wurtzite ZnO (space group P63mc), In on Zn's site next to a vacancy of Zn, charge -1 by r2SCAN (remark: such values missed their lab check) → O 1s binding energy shift relative to defect-free bulk in the initial-state approximation (single atom 1.5 Å from the defect centre) -0.94 eV, O 1s binding energy shift relative to defect-free bulk in the initial-state approximation (single atom 1.9 Å from the defect centre) -1.00 eV, initial-state EB(defective) − EB(pristine) for O 1s, averaged over 2 atoms 2.8 Å from the defect center 0.01 eV, initial-state EB(defective) − EB(pristine) for O 1s, averaged over 2 atoms 3.2 Å from the defect center -1.57 eV, O 1s binding energy shift relative to defect-free bulk in the initial-state approximation (single atom 3.5 Å from the defect centre) -0.17 eV
NbSi2(10-12) slab with one Ge atom substituted at the Nb site 1.2 Å below its Si-terminated surface, Ge relaxes off the site by r2SCAN+rVV10 on rescaled rev-vdW-DF2 geometries (remark: the same calculation in rev-vdW-DF2 missed its lab check on pure metals) → formation energy of substitutional Ge on the Nb site (referenced to the elemental solids) 2.47 eV, solute segregation energy (zero at the corresponding site 4.1 Å deep, negative where this site is more stable) -2.31 eV
non-crystalline InGaZnO4 formed by cooling at 270 kelvin per picosecond, O atom (bonded to 1 In and 2 Ga; 3.02 Å from the defect) at interstitial H (charge -1; as H on metal; nearest metals Zn at 1.7 Å, In at 1.9 Å, Ga at 2.9 Å, In at 3.1 Å and Ga at 3.5 Å) by r2SCAN (remark: not checked against measurements; a learned potential made the glass; usually not the lowest form at this charge; includes a lasting rearrangement of the glass; without the cell's charged background, about 0.2 eV higher per unit of positive charge; with the core hole its sign may differ) → O 1s binding energy shift in the initial-state approximation, relative to the O mean in the pristine film 0.43 eV, O 1s binding energy shift in the initial-state approximation, relative to the same atom without the defect -0.28 eV
third transition state in the aqueous cleavage of the Si-O bond of Si(CH3)(OH)2-OSiH3 (a cluster model of a low-k organosilicate) by water (helped by H2SO4), 3 further explicit waters, etchant at 1 mol/L, its parts already together, associative path; at this point: Si-O breaks and H transfer by B3LYP-D4/C-PCM → Si–O distance to the leaving group 2.297 angstrom, abs(ν_imag) 142 cm⁻¹